r²SCAN+rVV10 gives the (110) CaPb3Se4 surface (Cmmm) a surface formation energy of 0.51 J/m^2. r²SCAN gives the (001) SrCa2AlN3 surface (P21/c) a surface formation energy of 1.07 J/m^2.